First-principles data

Calculations on a 2D sheet of Ca2HgBr6 (calcium mercury bromide) (C2/m) (number of layers: 1) with r2SCAN+D3(BJ) yield an ionization potential of 7.49 eV.
With r2SCAN+D3(BJ), we obtain for the (100) face of WTi2VO8 (tungsten titanium vanadium oxide) (Cmmm) (film thickness 9.8 Å) (remark: not the ground state) a largest spin moment on one atom of 1.930 μB.
With HSE06 hybrid DFT, we obtain for the (001) face of ScNbGe (scandium niobium germanide) (P4/nmm) (film thickness 14.8 Å) a work function of 2.56 eV.
Calculations on CaAlSiH (P3m1) with DFT (PBEsol) yield a volume of 16.7 Å³ per atom.
Calculations on the (11-20) face of Zr2VC (zirconium vanadium carbide) (P63/mmc) (film thickness 8.0 Å) with r2SCAN meta-GGA (remark: doubtful) yield a density of states within about 0.2 eV of the Fermi level of 0.641 states/eV per atom, a spin polarisation near the Fermi level of 11.94 % and a largest spin moment on one atom of 2.206 μB.
Calculations on a neutral Ge vacancy (site 1 of 2) in Sn5C3Ge2 (P3m1) (30-atom cell) with optB88-vdW yield a density of states within about 0.4 eV of the Fermi level of 0.160 states/eV per atom.
Calculations on Co3NiIn12 (Amm2) with PET-OMat-S (machine-learned potential) yield a bulk modulus of 66 GPa.
Calculations on the (100) face of InGa4P5 (indium gallium phosphide) (I-4m2) (film thickness 7.8 Å) with HSE06 hybrid DFT yield a calculated band gap of 1.85 eV.